monoclinic KSc2InS4 (potassium scandium indium sulfide) (P2/m)
functional: HSE06
calculated minimum direct band gap: 1.60 eV

orthorhombic RbAuSe (rubidium gold selenide) (Cmcm)
functional: HSE06
calculated minimum direct band gap: 2.98 eV

BaSr2WO6 (R3)
functional: PBE0
calculated minimum direct band gap: 5.40 eV
ρ: 6.40 g/cc
energy relative to the most stable decomposition products: 15 meV per atom

tetragonal K10Pd5Cl24 (potassium palladium chloride) (P4mm)
functional: HSEsol
calculated minimum direct band gap: 1.90 eV
ρ: 2.74 g/cc
energy relative to the most stable decomposition products: 11 meV per atom

tetragonal Na2U3O10 (sodium uranium oxide) (I4/mmm), spin-restricted
functional: r2SCAN+U
calculated minimum direct band gap: 1.62 eV

hexagonal Cs3Tl3Cr2Te6 (cesium thallium chromium telluride) (P-62m)
functional: r2SCAN
calculated minimum direct band gap: 0.84 eV

wulfenite (PbMoO4)
functional: HSE06
calculated minimum direct band gap: 3.89 eV

tetragonal LiTlCl2 (lithium thallium chloride) (I4/mcm)
functional: r2SCAN+rVV10
calculated minimum direct band gap: 2.13 eV

monoclinic Rb2YBiS4 (rubidium yttrium bismuth sulfide) (P2/m)
functional: HSE06
calculated minimum direct band gap: 2.97 eV

LuY2O4F (R-3m)
functional: HSE06
calculated minimum direct band gap: 5.55 eV
ρ: 6.59 g/cc
energy relative to the most stable decomposition products: 166 meV per atom

AcHCl2 (P63/mmc)
functional: HSE06
calculated minimum direct band gap: 5.94 eV

trigonal BaMg2Bi2 intermetallic (P-3m1)
functional: r2SCANh
calculated minimum direct band gap: 1.43 eV
calculated band gap in the presence of spin-orbit coupling: 0.82 eV
ρ: 5.87 g/cc
energy relative to the most stable decomposition products: -104 meV per atom
experimental value: density 5.95 g/cm³ (Al2CaSi2 type, X-ray density)